Computed values

crystal & symmetry & system & functional & result \\
\hline
CsAg2TaSe4 & Ama2 & no spin & r²SCAN+rVV10 & enthalpy of formation -0.80 eV atom⁻¹ \\
RuY$_{6}$I$_{10}$ & P$\bar{1}$ & - & r²SCAN+rVV10 & magnetic moment per atom 0.00 Bohr magnetons per atom \\
Hf$_{2}$SeBr$_{5}$ & Cm & - & rev-vdW-DF2 & mass per unit volume 5.87 g cm⁻³; energy relative to competing phases 77 meV per atom; Fermi-level density of states 0.17 per eV per atom \\
nickel antimony sulfide & P2$_{1}$3 & - & r²SCAN & enthalpy of formation -0.35 eV atom⁻¹ \\